DFT results

[r²SCAN] InGaZnO4 in the amorphous phase, O atom (bonded to 3 In and 1 Ga; 2.89 Å from the defect) at an O vacancy holding one H (charge +1; as H on metal; the missing O was bonded to 1 In and 3 Ga; nearest metals Ga at 2.0 Å, Ga at 2.3 Å, Ga at 2.4 Å, In at 2.5 Å and Ga at 3.7 Å) (remark: such values missed their lab check; a learned potential made the glass; the sign means little, as η is near 1): ¹⁷O QCC (C_Q) = -2.72 MHz, asymmetry parameter of the nuclear quadrupole interaction = 0.96